DFT results

We ran r²SCAN+rVV10 on BaCu2SSe3Si (P1, #1) and found that its energy spacing of the two uppermost valence bands is 0.67 eV.
We ran r2SCAN meta-GGA on N3PSm (C2/c, #15) and found that its energy spacing of the two uppermost valence bands is 0.00 eV.
When BiCaCl6Cs (P312, #149) is calculated with r²SCAN+rVV10, the energy spacing of the two uppermost valence bands is 0.67 eV.
When NbOICl2 (C2) is calculated with r²SCAN+rVV10, the energy spacing of the two uppermost valence bands is 0.01 eV.
We ran r²SCAN+rVV10 on As4Ba3Ge2 (C2/c, #15) and found that its energy spacing of the two uppermost valence bands is 0.07 eV.
We ran r2SCAN meta-GGA on Cs2Mg(SO4)2·6H2O (P2_1/c, #14) and found that its energy spacing of the two uppermost valence bands is 0.00 eV.
When C3H12NNaO8P2 (P-1, #2) is calculated with r²SCAN+rVV10, the energy spacing of the two uppermost valence bands is 0.25 eV.
We ran r2SCAN meta-GGA on CaNaO4V (Cmcm, #63) and found that its energy spacing of the two uppermost valence bands is 0.00 eV.
We ran r²SCAN+U on AsO4Ti (Cm, #8) and found that its energy spacing of the two uppermost valence bands is 0.01 eV.
When FrGeH3 (Pmn2_1, #31) is calculated with r²SCAN+rVV10, the energy spacing of the two uppermost valence bands is 0.85 eV.
We ran r2SCAN meta-GGA on H4KO5Sb (P-1, #2) and found that its energy spacing of the two uppermost valence bands is 0.11 eV.
When C3H14FInN2O6P2 (P-1, #2) is calculated with r²SCAN+rVV10, the energy spacing of the two uppermost valence bands is 0.00 eV.
We ran r²SCAN+rVV10 on C14H12MnNO3 (P-1, #2) and found that its energy spacing of the two uppermost valence bands is 0.00 eV.
When Fr4US5 (I4) is calculated with r²SCAN+rVV10, the energy spacing of the two uppermost valence bands is 0.47 eV.
When Cs2TiTe3 (Cmcm) is calculated with r²SCAN+rVV10, the energy spacing of the two uppermost valence bands is 0.02 eV.
We ran r²SCAN+rVV10 on C24H30N8O6S2 (P-1, #2) and found that its energy spacing of the two uppermost valence bands is 0.27 eV.